Computed values

Formula & System & Functional & Maximum attractive force on the departing H atom [eV/Å] & Height gained by the hydrogen atom at the force maximum [Å] & Polar ejection angle θ as the H clears the surface [deg] & Parallel kinetic energy E$_{∥}$ of H on clearing the surface [eV] & Substrate kinetic energy as the hydrogen atom escapes from the surface [eV] & max. displacement in the slab as the H gets clear [Å] \\
\hline
Si(111), with one H on each top Si atom, then modified (added H: 6.9 per nm²) & recoil ejection of H from the surface, kick along the outward normal to the H atom, which has 1 H-Si bond to the surface and is outermost, 1.15 nm² cell at 0 K, one trajectory after a recoil of 4.243 eV & r2SCAN molecular dynamics & 2.75 & 0.97 & 82 & 0.22 & 0.09 & 0.90 \\